{"compound": "Nd3TaO7", "space_group": "Cmcm", "method": "r²SCAN", "r2SCAN-calculated ε_inf": 4.46}
{"compound": "Li2CeMnO4", "space_group": "I-4m2", "method": "r²SCAN+U", "modulus of rigidity [GPa]": 49, "E-modulus [GPa]": 125}